Simulation summary

compound & space group & system & theory & remark & result \\
\hline
AlHMe2 adsorbed on bare Si(100), with buckled dimers (p(2×2)) & - & coverage 0.85 per nm², intact & ωB97M-V//r²SCAN+rVV10 & the same calculation in r2SCAN+rVV10 missed its lab check; counts from the monomer, though the vapour can be largely dimers; at best metastable, as a reacted form is lower in r2SCAN+rVV10 & adsorption energy E$_{ads}$ (negative = exothermic) -1.35 eV \\
bare TiN(100) & - & ordered monolayer of the carboxylic acid C5H10O2 (R-COOH → RCOO* + ½ H2, R = butyl), 3.2 molecules per nm², 2 per cell & r²SCAN+rVV10 on rev-vdW-DF2 geometries & not checked against measurements & per-molecule reaction energy ΔE$_r$ (from the uncoated surface and gaseous reactant, ΔE$_r$ < 0 favorable) -2.83 eV; Φ$_{bare}$ 2.79 eV \\
RuAl & Pm-3m & free-standing 0.63 nm thick (110) film, 3 atomic layers, with 7.9 F atoms/nm² adsorbed in an ordered layer on the top face, 300 K, current along [1-10] & RPBE on rescaled r²SCAN geometries & not checked against measurements & conductance per unit width in the ballistic limit (Fermi energy shifted by -0.2 eV) 7.70 G₀/nm; conductance per unit width in the ballistic limit (Fermi energy shifted by -0.1 eV) 6.54 G₀/nm; conductance per unit width in the ballistic limit (Fermi energy shifted by +0.1 eV) 3.95 G₀/nm; conductance per unit width in the ballistic limit (Fermi energy shifted by +0.2 eV) 3.92 G₀/nm \\
Be-substituted ZnO in the rocksalt structure (Be cation-site fraction 8.33%) & - & stress-free, one quasi-random Zn44Be4O48 cell & r²SCAN+rVV10 & this method missed its lab check & total energy relative to the wurtzite structure 221.4 meV per formula unit \\
amorphous phase of In-Ga-Zn-O with 2:1:1 cation stoichiometry & - & O atom (bonded to 1 In, 1 Ga and 1 Zn; 3.68 Å from the defect) at an O vacancy holding two H (charge +2; as one H on metal and a hydroxyl; the missing O was bonded to 1 In, 1 Ga and 2 Zn; nearest metals In at 1.8 Å, Zn at 2.0 Å, Zn at 2.2 Å, Ga at 2.4 Å and Zn at 3.6 Å) & HSE06 on r²SCAN geometries & such values missed their lab check; a learned potential made the glass & NQCC C_Q for ¹⁷O -4.33 MHz \\
monoclinic HfO2(010) between TiN(001) electrodes with 7.5 more O per nm² & - & Hf atom (bonded to 7 O at 2.04 to 2.38 Å; 2.1 Å from the defect's centre; 3.2 Å into the monoclinic HfO2(010) from the electrode's outer plane) at an O vacancy (2.1 Å into the monoclinic HfO2(010) from the electrode's outer plane) in a stack & LAK ΔSCF on r²SCAN geometries & atoms' shifts narrowly missed their lab check; one small model of the interface; includes a wider rearrangement of the stack; the oxide's binding energies are probably too high & shift in Hf 4f core-electron binding energy (CEBE) on going from HfF$_4$ gas (vacuum-level zero) to the solid (Fermi-level zero) -8.17 eV \\
Ruddlesden-Popper Sr4Ti3O10 & - & (001) film clamped to the lattice of SrMoO3, space group Aea2, the ideal Ruddlesden-Popper cell's axes a ≤ b & LDA & the same calculation in PBEsol on the r2SCAN+rVV10 structure missed its lab check & ε$_∞$ along a 5.54; b-axis optical permittivity 5.54; high-frequency relative permittivity parallel to the c axis 5.50 \\
borophosphosilicate glass (BPSG) with 3 B and 2 P atoms per 14 Si atoms (Si$_{28}$B$_6$P$_4$O$_{75}$ cell) & - & reaction P-O + HF → P-F + H-O of one molecule with one P-O bond, at one 1.56 Å bond picked for a low transition state, with the attacked P bonded to 4 O, and the leaving O to 1 P and 1 Si at an angle of 147° to the bond & rev-vdW-DF2 on r²SCAN+rVV10 geometries & not checked against measurements; the glass is a bond-switching model & insertion energy of the intact molecule from the gas phase to a site beside the bond in the empty glass -0.22 eV \\
Al & Fm-3m & in hydrostatic tension & r2SCAN & - & change in volume at 0.8% average linear strain 2.4 %; change in volume at 2% average linear strain 6.1 %; change in volume at 4% average linear strain 12.5 %; change in volume at 6% average linear strain 19.1 %; change in volume at 8% average linear strain 26.0 %; change in volume at 10% average linear strain 33.1 % \\
amorphous SiO2 & - & reaction Si-O + HCl → Si-Cl + H-O of one molecule with one Si-O bond, at one 1.62 Å bond picked as typical, with the attacked Si bonded to 4 O, and the leaving O to 2 Si at an angle of 142° to the bond & PBE0-D3(BJ) on r²SCAN+rVV10 geometries & a learned potential made the glass & theoretical E$_g$(Γ) before the molecule arrives 8.30 eV; theoretical Γ-point electronic gap of the cell in the initial state (molecule in place, not yet reacted) 7.76 eV; theoretical Γ-point band gap of the cell at the transition state 7.12 eV; theoretical supercell band gap at Γ in the product state 7.80 eV \\
SiH$_3$SiH$_2$* → SiH$_3$* + SiH$_2$* step on the Si-terminated PtSi(011) surface, indexed with b < a < c & - & - & r²SCAN+rVV10//rev-vdW-DF2 & the same calculation in rev-vdW-DF2 missed its lab check & reaction barrier measured from the adsorbed reactant 0.79 eV \\
antiparallel BL PtS$_2$ in the AbC AcB → AbC BaC sliding transition & - & at +2% biaxial strain, sites lettered from the bottom, anions in capitals & LDA & the same calculation in r2SCAN+rVV10 missed its lab check & shear domain-wall width w from the Frenkel-Kontorova (FK) model 2.82 nm \\